AlBNP (P3m1), H_i[0], 36 atoms/cell / PBE+D3 (remark: doubtful) / net spin magnetisation per cell: 0.000 μ_B / maximum spin magnetic moment on a single atom: 0.000 μ_B
GaAl2B2N5 (Cm), Mg substituting for Al (site 1 of 2), 25% Mg / rSCAN (remark: doubtful) / net spin magnetisation per cell: 0.000 μ_B / maximum spin magnetic moment on a single atom: 0.000 μ_B
Na2Sr2CS (P-6), Br_S (site 2 of 3), substituted fraction x = 1/6 / PBE+D3(BJ) (remark: doubtful: the moment doesn't fit the electron count, so bands are partly filled on this k-mesh) / net spin magnetisation per cell: 0.555 μ_B / maximum spin magnetic moment on a single atom: 0.038 μ_B
AlSb (aluminum antimonide) (P3m1), Pb_Al, substituted fraction x = 1/18 / GGA-PBE (remark: doubtful) / net spin magnetisation per cell: 0.467 μ_B / maximum spin magnetic moment on a single atom: 0.034 μ_B
MgO (magnesium oxide) (Fm-3m), F_O, substituted fraction x = 1/16 / GGA-PBEsol (remark: doubtful) / net spin magnetisation per cell: 0.334 μ_B / maximum spin magnetic moment on a single atom: 0.006 μ_B
CoSbS (cobalt antimony sulfide) (P2_13), V_Sb[0], 24 atoms/cell / RPBE / net spin magnetisation per cell: 0.929 μ_B / maximum spin magnetic moment on a single atom: 0.232 μ_B
WO2 (tungsten dioxide) (P6_3/mmc), W_i[0], 24 atoms/cell / revTPSS (remark: doubtful: the moment doesn't fit the electron count, so bands are partly filled on this k-mesh) / net spin magnetisation per cell: 0.608 μ_B / maximum spin magnetic moment on a single atom: 0.957 μ_B
HfTi2Si3C6 (P31m), V_Ti[0], 36 atoms/cell / r²SCAN / net spin magnetisation per cell: 2.003 μ_B / maximum spin magnetic moment on a single atom: 0.301 μ_B